DFT results

MS0 predicts that Na₃PSe₄ (Pmn2₁, no. 31) (remark: doubtful) has a hole effective mass (harmonic mean over directions) of 2.227 m0. hybrid DFT (HSE06) gives CuGaSi₂O₆ (R3, no. 146) (under biaxial strain of -2% in the (0001) plane) an out-of-plane strain normal to (0001) of 1.369 %. DFT-LDA predicts that Ni₃Ag₆InSb (Cm, no. 8) (ε_[010] = +1%, uniaxial) has a DOS within ~0.4 eV of EF of 0.533 states/eV per atom. PET-OMat-S+D3(BJ) (machine-learned potential) predicts that ZrTi₂Pt₂NiGe₃ (P1, no. 1) (P1-ordered, unlike-pair fraction 50%) has a total energy with respect to the Cm-ordered phase of -1.410 meV/atom. DFT (PBEsol) predicts that L12 Ag₃In has a DOS within ~0.2 eV of EF of 0.295 states/eV per atom and a ⟨vF⟩ of 12.24 10⁵ m/s. rev-vdW-DF2 gives VS2 (R-3m) a ρ of 3.774 g/cc, an average nearest-neighbor distance ⟨dNN⟩ of 2.342 Å, a lattice parameter a of 3.162 Å, a cell length c of 35.09 Å and an average distance from the V site to its 6 nearest neighbors of 2.343 Å. DFT (PBEsol) gives Fe₆IrPtAl₈ (I4/mmm, no. 139) a formation energy per atom of -0.5 eV atom⁻¹. DFT (r2SCAN) predicts that BeSe₂ (P6₃/mmc, no. 194) (under 2 GPa pressure) has a DOS within ~0.2 eV of EF of 0.132 states/eV per atom and a H − H(Pnnm) of 89.06 meV/atom. N12 gives CdMg₃S₃Te (R3m, no. 160) a CBM effective mass of 0.26 m0. DFT (r2SCAN) predicts that AgCrRh2 (P4/mmm) (on the lattice of MgCrRh2) has an average nearest-neighbor distance ⟨dNN⟩ of 2.593 Å and an average distance from the Ag site to its 14 nearest neighbors of 2.876 Å. DFT (r2SCAN) gives LuAsO₃ (R3m, no. 160) a K0 of 83 GPa. DFT-LDA predicts that Mg₂NiO₄ (Imma, no. 74) has a theoretical VBM–CBM gap of 0.0 eV. DFT (r2SCAN) gives Y₂W (I4/mmm, no. 139) (under 2 GPa pressure) a DOS within ~0.2 eV of EF of 1.412 states/eV per atom and a ⟨vF⟩ of 3.491 10⁵ m/s. PET-OMat-S (machine-learned potential) gives CuAl₃ (Pm3̄m, no. 221) a mean atomic volume of 15 A^3/atom. r²SCAN+D3(BJ) gives VPtSe3Te (Cm) (+2% biaxial strain in the (100) plane) (remark: doubtful: the average over energy may be far from the value at the Fermi level itself, and can even change the other way) a DOS within ~0.2 eV of EF of 0.299 states/eV per atom and a spin polarization P close to the Fermi level of 41.96 %. rev-vdW-DF2 gives HfWVTe₆ (P3m1, no. 156) a ρ of 8.210 g/cc, an average nearest-neighbor distance ⟨dNN⟩ of 2.777 Å, a lattice parameter a of 3.729 Å, a cell length c of 19.80 Å and an average distance from the W site to its 6 nearest neighbors of 2.766 Å.